Calculated properties

Gd–Si co-doped polar o-phase Hf0.5Zr0.5O2 (Pca2_1) with Gd on 12.5% and Si on 6.25% of cation sites, compensated by vacancies on 3.12% of O sites (fully relaxed (zero stress), one Hf13Zr13Gd4Si2O62 SQS realization, single ferroelectric domain, Voigt axes 1 ∥ long lattice vector and 3 ∥ P counted from fluorite) was studied in DFT (PBEsol) (remark: not checked against measurements; a more distorted form of the stress-free polar phase is lower), where its piezoelectric charge constant d33 equals -2.5 pm/V, its piezoelectric charge constant d31 equals -1.6 pm/V, its piezoelectric charge constant d32 equals -1.6 pm/V, its piezoelectric charge constant d15 equals 0.3 pm/V, its piezoelectric charge constant d24 equals 10.6 pm/V and its d33,f of a substrate-clamped film along the c axis equals -3.53 pm/V.

A C atom (bonded to H and 2 C, and to 2 Ru of the surface) of intact adsorbed CoCp2 on clean RuAl(110) (surface coverage 1.00 nm⁻²) was studied in r²SCAN ΔSCF on r²SCAN+rVV10 geometries (remark: its lab check passed, but had no case like this; partly dissociated, with a bond stretched by over 18%; may be in another magnetic state; at best metastable, as a reacted form is lower), where its C 1s binding energy (referenced to the Fermi level, calibrated to one measured line) equals 284.77 eV.

The band of the antisymmetric N-C stretch of CH3 bonded to N (mixed with the rock of CH3 bonded to N; the 3rd highest in wavenumber of 3 such; 3 modes per cell) at the reacting site after the step Ti(NMe2)4 → Ti(NMe2)3* + NMe2* on pristine Ir(111) slab (computational cell 1.0 nm² in area) was studied in rev-vdW-DF2 (remark: not checked against measurements; the product may have lower forms), where its per-cell infrared absorption intensity for light polarized normal to the surface equals 0.2 km/mol.

Within rev-vdW-DF2, Si2Cl6 on the N(CH3)2-modified Mo3Si(110) slab (silicon termination, initial N(CH3)2 surface density 3.0 per nm²) (slab area 1.35 × 10⁻¹⁴ cm² per cell) is found to have an internal Cl-Si bond length of the adsorbate of 2.05 angstrom and a Si–Si bond length in the adsorbate of 2.35 angstrom.

Al-site Cr in NiAl (nickel monoaluminide) (Pm-3m) was studied in RPBE on r²SCAN geometries (remark: not checked against measurements), where its Cr impurity formation energy, referenced to bulk Cr and bulk Al equals 1.62 eV.

Within r²SCAN+rVV10//rev-vdW-DF2, the reaction COH* → OH* + C* on Al/Cu-terminated η2-CuAl(001) (axes b < c < a) (remark: not checked against measurements) is found to have a surface reaction energy ΔE, each adsorbate in its own cell of -1.52 eV.

an added chlorine atom in amorphous W64B20N16 (for 50% equilibrium filling of the most stable site under ideal Cl2 gas, averaged over the simulated samples) was studied in PBEsol on rescaled r²SCAN geometries (remark: not checked against measurements; a most stable site has a host atom moved to another place, and a lower one may have been missed; a learned potential made the glass), where its log10 gas pressure (bar, 25 °C) equals 30.6, its log10 gas pressure (bar, 100 °C) equals 26.3 and its log10 gas pressure (bar, 400 °C) equals 18.7.

BP (F-43m) (in tension along [100], other stresses relaxed) was studied in r2SCAN meta-GGA, where its volume change at 15% tensile strain equals 12.1 %, its volume change at 17.5% tensile strain equals 14.6 %, its volume change at 20% tensile strain equals 17.3 %, its volume change at 22.5% tensile strain equals 20.0 %, its volume change at 25% tensile strain equals 23.0 % and its volume change at 27.5% tensile strain equals 26.1 %.

Within DD-PBE0 on HSE06 geometries, a pair made of Al-site Zn and O-site N in α-aluminum(III) oxide (R-3c) (charge 0, spin 1, about C1 symmetry, nucleus: Zn with 5 O at 1.91 to 2.22 Å and 1 N at 2.28 Å, part of the defect, 2.28 Å from the atom with the most spin) (remark: the isotropic part lacks core polarization) is found to have a ⁶⁷Zn isotropic hyperfine interaction A_iso of -11.2 MHz and an axial hyperfine parameter b(⁶⁷Zn) (where A∥ = a + 2b) of 2.66 MHz.

Within r²SCAN ΔSCF on r²SCAN+rVV10 geometries, an I atom (bonded to Ti) of intact adsorbed TiI4 on clean Si(100)-p(2×2) with buckled dimers (surface coverage 0.85 nm⁻²) (remark: not checked against measurements; at best metastable, as a reacted form is lower; a charge-transfer final state, so the main line may lie higher) is found to have a core-level I 3d5/2 binding-energy shift (relative to I bonded to Ti in gaseous titanium tetraiodide) of -1.97 eV and a final-state (screening) part of the I 3d5/2 shift (relative to I bonded to Ti in gaseous titanium tetraiodide) of -1.47 eV.

Within PBE0-D3(BJ)//ωB97X-D3(BJ) (ωB97X-V for some structures), an intermediate complex in the ligand exchange NiCl2 + AlI3 → NiClI + AlClI2 in the gas phase (triplet electronic state, with both the bonds the reaction breaks and those it forms) (remark: not checked against measurements) is found to have a relative enthalpy at 298 K (vs. separated reactants) of -172.8 kJ/mol.

thermal ALD of CuAl2 on Al/Cu-terminated θ-CuAl2(101) from Cu(hfac)(vtms), then Al(C2H5)3 (doses: 10 Pa for 2 s then 100 Pa for 10 s, with 5 s purges, hfac: hexafluoroacetylacetonate, vtms: vinyltrimethylsilane, SiC5H12) was studied in a mean-field microkinetic model on rev-vdW-DF2 (worse than guessing on published processes) (remark: this model missed its lab check; the precursor already loosens a ligand as it lands; the model has no sink for the precursor's carbon, so any that stays limits growth; saturation is unsure, as dense layers rebuild the surface; no growth of CuAl2, with solid AlF3 favoured; that may be false, as this functional puts deposition too far uphill), where its net Al GPC at 100 °C equals 0.00 atoms/nm² and its net Cu GPC at 100 °C equals 0.00 atoms/nm².